First-principles data

| formula | symmetry | theory | total magnetic moment per atom [μB per atom] |
|---|---|---|---|
| CdAl2GeN4 | Pc | r2SCAN | 0.00 |